Computed values

compound  symmetry  case  functional  result
Mo₂TaW  #225  -  r2SCAN  C44 99.57 GPa; direction-averaged Drude plasma frequency 7.422 eV; ρ_0λ averaged over transport directions 7.872 10⁻¹⁶ Ω m²; Poisson's ratio (Voigt–Reuss–Hill average) 0.306; longitudinal wave speed c_L in a polycrystal 5.480 km s⁻¹; polycrystalline transverse sound velocity 2.896 km s⁻¹
Si₂TaTi  #123  on the lattice of TiTaAl2  PBEsol  density of states N(E) averaged over approximately E_F ± 0.2 eV 0.657 states/eV per atom; direction-averaged Drude plasma frequency 5.920 eV; intraband plasma energy for polarisation parallel to the basal plane 5.915 eV; bare c-axis plasma frequency ω_p,c 5.931 eV; ρ_0λ averaged over transport directions 8.802 10⁻¹⁶ Ω m²; ρ_0λ within the basal plane 8.735 10⁻¹⁶ Ω m²